r²SCAN predicts that cubic intermetallic NpAl₂ (Fd3̄m) (remark: doubtful: the cells may be in different spin or electronic states, so their differences needn't come from the stated change) has a density of states within about 0.4 eV of the Fermi level of 1.075 states/eV per atom, a spin polarisation near the Fermi level of 55.20 % and a largest spin moment on one atom of 3.935 μB. Measurements on it find an ordered moment of 1.6 μB (MgCu2 type, for Np).

HSE gives a germanium-on-indium substitution (Ge_In) in rhombohedral scandium indium carbide Sc₃InC (R3̄m) (site fraction 1/7) a density of states within about 0.4 eV of the Fermi level of 0.177 states/eV per atom.